ordered Hf0.5Ti0.5O2 (100) in C2/m, No. 12, film thickness 15.0 Å by MACE-MPA-0 (machine-learned potential) => surface formation energy 1.09 J m-2
Ga2Al2N3As in Cm, (010) surface, 6.8 Å film by DFT-PBE => surface formation energy 0.47 J m-2
K5Cl3Br2 in Immm, (100) surface, 6.7 Å film by DFT-PBEsol => surface formation energy 0.27 J m-2
intermetallic CoPt2Ni3 (100) in C2/m, No. 12, film thickness 6.4 Å by PET-OMat-S (machine-learned potential) => surface formation energy 1.44 J m-2
C54 TiSi2 (010), film thickness 10.2 Å by DFT-PBEsol => surface formation energy 2.19 J m-2
CdSiCTe (11-20) in R3m, No. 160, film thickness 5.8 Å by DFT (LDA) (remark: doubtful: it includes the strain energy of another functional's geometry) => surface formation energy 0.64 J m-2
Ta3Ge5Si (001) in C2, No. 5, film thickness 20.1 Å by DFT-r2SCAN (remark: doubtful: it includes the strain energy of another functional's geometry) => surface formation energy 1.81 J m-2
Ti2Co2NiSi4 in P3m1, (11-20) surface, 7.5 Å film by DFT-PBEsol => surface formation energy 2.00 J m-2
Ge4Si3C (11-20) in P3m1, No. 156, film thickness 9.4 Å by DFT-PBEsol => surface formation energy 0.62 J m-2
Li2TaNbO6 (lithium tantalum niobium oxide) in R-3, No. 148, (11-20) facet, film thickness 7.8 Å by SevenNet-0 (machine-learned potential) => surface formation energy 0.97 J m-2
A-type Gd2O3 (0001), film thickness 11.5 Å by DFT-r2SCAN (remark: doubtful: it includes the strain energy of another functional's geometry) => surface formation energy 0.82 J m-2
γ-Y2Si2O7 in P21/c, (010) surface, 10.8 Å film by DFT-PBE (remark: doubtful: it includes the strain energy of another functional's geometry) => surface formation energy 0.95 J m-2
intermetallic OsRuAl4 (110) in C2/m, No. 12, film thickness 5.9 Å by PET-OMAD-S (machine-learned potential) => surface formation energy 2.36 J m-2
Co3Ni2Si10 in C2/m, (001) surface, 8.0 Å film by DFT (LDA) => surface formation energy 2.22 J m-2
intermetallic PdNi (10-10) in R-3m, No. 166, film thickness 6.1 Å by MEAM (force field) => surface formation energy 1.53 J m-2
half-Heusler MgNiBi (110), film thickness 6.7 Å by PET-OMat-S (machine-learned potential) => surface formation energy 0.80 J m-2
ZrCoH3 (zirconium cobalt hydride) in Cmcm, No. 63, (100) facet, film thickness 3.5 Å by DFT-PBE => surface formation energy 1.50 J m-2
PdSi in P4/nmm, (001) surface, 20.1 Å film by DFT-r2SCAN (remark: doubtful: it includes the strain energy of another functional's geometry) => surface formation energy 1.08 J m-2
CrF2 (chromium fluoride) in P2_1/c, No. 14, (010) facet, film thickness 9.3 Å by PBEsol+U (remark: doubtful: it includes the strain energy of another functional's geometry) => surface formation energy 0.99 J m-2
wurtzite MgSe in P63mc, (11-20) surface, 10.5 Å film by PET-OMat-S (machine-learned potential) => surface formation energy 0.41 J m-2
ZrTi2N3 (zirconium titanium nitride) in P-3m1, No. 164, (10-10) facet, film thickness 8.0 Å by PET-MAD-S 1.6 (machine-learned potential) => surface formation energy 2.82 J m-2
intermetallic MoPt2 (010) in Immm, No. 71, film thickness 3.9 Å by PET-MAD-S 1.6 (machine-learned potential) => surface formation energy 2.61 J m-2
intermetallic NiCu (110) in Pm-3m, No. 221, film thickness 6.0 Å by MACE-MPA-0 (machine-learned potential) => surface formation energy 1.65 J m-2
HfWCo2Si2 in Pmc21, (010) surface, 14.1 Å film by AM05 (remark: doubtful: it includes the strain energy of another functional's geometry) => surface formation energy 3.26 J m-2
CaB6 (calcium boride) in Pm-3m, No. 221, (110) facet, film thickness 11.7 Å by DFT (LDA) (remark: doubtful: it includes the strain energy of another functional's geometry) => surface formation energy 3.23 J m-2
L10 AuCu in P4/mmm, (110) surface, 12.0 Å film by DFT-PBEsol => surface formation energy 1.40 J m-2
TiO (titanium oxide) in P-6m2, No. 187, (11-20) facet, film thickness 5.6 Å by MACE-MPA-0 (machine-learned potential) => surface formation energy 1.43 J m-2
Al5GaAs6 (aluminum gallium arsenide) in P31m, No. 157, (10-10) facet, film thickness 18.2 Å by DFT-PBEsol (remark: doubtful: it includes the strain energy of another functional's geometry) => surface formation energy 0.74 J m-2
Te (100) in Cmmm, No. 65, film thickness 9.0 Å by DFT (LDA) => surface formation energy 0.43 J m-2
Ta3NbC4 in P4/mmm, (110) surface, 6.7 Å film by DFT-PBE => surface formation energy 1.54 J m-2
ScInN2 in P4/mmm, (110) surface, 4.5 Å film by DFT (LDA) => surface formation energy 1.15 J m-2
CoCuSi4 (cobalt copper silicide) in R-3m, No. 166, (11-20) facet, film thickness 5.8 Å by DFT-r2SCAN (remark: doubtful: it includes the strain energy of another functional's geometry) => surface formation energy 1.43 J m-2